Calculated properties

Crystal, Space group, Case, Functional, Remark, Result
silicon (Si), No. 227, "substitutional N on the Si site at the 30° Shockley partial dislocation, Burgers vector 1/6⟨112⟩, line along ⟨110⟩, glide plane (111), core structure: glide set, with its core atoms paired along the line, one defect per 15.4 Å of line", r2SCAN meta-GGA, -, "d_min(N–X) in bulk, X = any neighboring atom, charge state 0 1.84 Å; q_Löwdin(N), bulk, defect charge 0 -0.86 e; Hirshfeld μ(N), bulk site, charge state 0 0.07 Bohr magnetons; relaxation volume in the bulk, charge state 0 -18.7 Å³"
gas-phase reaction AlCl2(PH3)⁻ (weakly bound complex) → AlCl2⁻ + PH3, -, -, ωB97M-V//ωB97X-D3(BJ), not checked against measurements, dissociation energy D_0 0.16 eV